According to HSE06@PBE, Cd2Hg2Cl3I5 (Pmm2, no. 25) (under biaxial strain of +3% in the (001) plane) has a calculated E_gap of 2.04 eV.